Computed values

the Sn-O bond-breaking step in wet etching of a tin-oxo resist by aqueous H3PO4 (cluster model Sn(CH3)(OH)2-OSn(OH)2CH3) (3 further explicit waters, etchant at 1 mol/L, a path on which the metal first binds the new group) was studied in PBE0-D3(BJ)/SMD//B3LYP-D4 (remark: this method missed its lab check; no saddle was found, so a constrained structure stands in for it; includes the metal's uptake of water; the metal may hold too few waters; forms with a further bridge, which can be much lower, were left out), where its Gibbs energy of the second transition state relative to the separated reactants (Sn-O breaks, 25 °C) equals -25.9 kJ/mol.

Within ωB97M-V//ωB97X-D3(BJ), the gas-phase dissociative electron attachment e⁻ + Hf(NHMe)(NMe2)3 → Hf(NMe2)3 + NHMe⁻ (remark: not checked against measurements) is found to have a thermochemical threshold energy at 0 K of 3.97 eV.

Within r2SCAN+rVV10, a tetragonal PbTiO3(001) film (space group P4mm) between two short-circuited RuO2-terminated SrRuO3(001) electrodes (17 cation planes thick, ending in PbO, cubic perovskite SrRuO3 strained to fit the film, abrupt single-domain model, with Ca in place of all the outermost cations at its top interface) (remark: not checked against measurements; sensitive to spin; a band edge is near the Fermi level in r2SCAN+rVV10, so carriers may spill into the film; such voltages were far off in lab checks, mostly with the wrong sign) is found to have a built-in voltage (top electron barrier minus bottom, at zero displacement field) of 0.07 V.

A surface O atom (bonded to 2 Mg, and to Ti of the adsorbate; 0.7 Å above the adsorbate-free surface's top heavy atom) beside the adsorbed product of the step TiCl4 → TiCl3* + Cl* on bare MgO(100) (coverage 0.71 per nm²) was studied in r2SCAN on r2SCAN+rVV10 geometries (remark: the product may have lower forms), where its Bader charge of O (ground state) equals -1.38 e and its Bader charge of O (with the core hole, counting its charge) equals -0.86 e.

Within HSE06 on r2SCAN geometries, an O atom (bonded to 2 In, 1 Ga and 1 Zn; 3.21 Å from the defect) at interstitial H (charge -1; as a hydroxyl; nearest metals Zn at 2.6 Å, In at 2.8 Å, Ga at 2.8 Å, In at 2.8 Å and Zn at 2.9 Å) in amorphous In-Ga-Zn-O (In:Ga:Zn = 3:1:2) (remark: such values missed their lab check; a learned potential made the glass; it may ionize in a larger cell; metals trap two of the electrons, and in HSE06 such forms are almost never as stable as charge +1) is found to have a quadrupole coupling C_Q of ¹⁷O of 3.74 MHz.

Within DD-PBE0 on HSE06 geometries, B on Ga's site next to interstitial Be in wurtzite GaN in P63mc (charge +1, spin 1/2, about Cs symmetry, nucleus: Ga with 4 N at 1.93 to 2.08 Å, 2.5 Å from the atom with the most spin, mean of 2 alike) (remark: this charge is never the stable one) is found to have a quadrupole coupling eQVzz/h of ⁶⁹Ga of 30.4 MHz and a net spin on the atom (in its Voronoi cell) of 0.037 electrons.

Within harmonic transition-state theory on optB88-vdW//rev-vdW-DF2, the reaction AlClI2* → AlI2* + Cl* on Al-terminated NiAl(100) (remark: the same calculation in rev-vdW-DF2 missed its lab check on barriers) is found to have a log10 of the forward rate constant in s⁻¹ (200 °C) of 10.1, a log10 of the forward rate constant in s⁻¹ (300 °C) of 10.6, a log10 of the forward rate constant in s⁻¹ (400 °C) of 11.0 and a log10 of the reaction probability per collision from the gas (300 °C) of 0.0.

Within B2GP-PLYP-D3(BJ)//ωB97X-D3(BJ), the gas-phase dissociation ScCl3(py) → ScCl2(py) + Cl (py: pyridine) (remark: not checked against measurements) is found to have a bond dissociation energy at 0 K of 5.37 eV.

the reaction SiF3CH3* → SiF2CH3* + F* on Si/Ti-terminated C54-TiSi2(131) (axes a < b < c) was studied in harmonic transition-state theory on rev-vdW-DF2 (remark: this method missed its lab check on barriers; DFT didn't follow the whole path), where its log10 of the forward rate constant in s⁻¹ (200 °C) equals 9.2, its log10 of the forward rate constant in s⁻¹ (300 °C) equals 9.7, its log10 of the forward rate constant in s⁻¹ (400 °C) equals 10.1, its log10 of the backward rate constant in s⁻¹ (300 °C, per site at unit coverages) equals 0.8 and its log10 of the reaction probability per collision from the gas (300 °C) equals -0.2.

Rh in place of one Ta atom 3.7 Å below the N-terminated ε-TaN(10-11) surface was studied in BEEF-vdW on rescaled rev-vdW-DF2 geometries (remark: the same calculation in rev-vdW-DF2 missed its lab check on pure metals; metastable, as a structure with a displaced host atom lies lower), where its substitution energy (Rh taken from solid Rh, Ta returned to solid Ta) equals 4.18 eV.

substitutional antimony on an tungsten site in a-Ni55W45 (mean over sites) was studied in PBEsol on r2SCAN geometries (remark: not checked against measurements; a learned potential made the glass; only 1 site gave a value; sites were chosen for an easy hop of the host's atom), where its barrier to hop into a neighbouring W vacancy equals 0.28 eV.

Within r²SCAN, F on O's site next to Si on Hf's site in HfZrO4 in Pc (polar orthorhombic phase, Hf and Zr in alternate (001) planes, charge +1, at a 3-fold site of O, C1 symmetry, local vibrational mode: the highest of 3) is found to have a share of the mode's kinetic energy (on the defect's Si) of 0.45, a share of the mode's kinetic energy (on an O 1.62 Å from the defect's Si) of 0.36, a share of the mode's kinetic energy (on an O 1.64 Å from the defect's Si) of 0.12 and a share of the mode's kinetic energy (on an O 1.63 Å from the defect's Si) of 0.03.

Within HISS, V_In near the Al2O3/In-terminated InP(001) interface (0.2 Å into the InP from interface 1, the upper cation-terminated (001) face of InP against Al2O3, at a site bonded to 3 O + 2 P, Fermi level at the VBM of InP, against tetragonal In) (remark: one site in one model; not converged with the cell's size; a hybrid's energy for a metal is a doubtful reference; not checked against measurements) is found to have a formation energy (charge -3) of 7.36 eV.

Within r2SCAN+rVV10//rev-vdW-DF2, CH3CH(CH3)OH* dissociating into CH3C(CH3)OH* and H* on Mo (110) precovered with 1.1 methylbenzene per square nanometre (1.75 nm² cell) (remark: the same calculation in rev-vdW-DF2 missed its lab check on clean surfaces' barriers; any barrier to entering the layer is left out) is found to have an energy of the transition state relative to the gas-phase reactant of -0.15 eV.

A palladium interstitial in GaP (gallium phosphide) (in the lowest form on its migration path) was studied in r²SCAN (remark: not checked against measurements), where its isotropic principal value of the elastic dipole (positive if it expands the crystal) (charge 0) equals 5.5 eV.

Within r2SCAN+rVV10//rev-vdW-DF2, Rh(EtCp)(cod) adsorbed on Rh(111) precovered with 10.2 H per nm² (1.57 nm² cell, cod: 1,5-cyclooctadiene) (remark: the same calculation in rev-vdW-DF2 missed its lab check on clean surfaces; the slab's lower magnetic state isn't used) is found to have an adsorption energy (negative if bound) of -1.81 eV and a change in adsorption energy from the clean surface (positive if weaker) of 0.15 eV.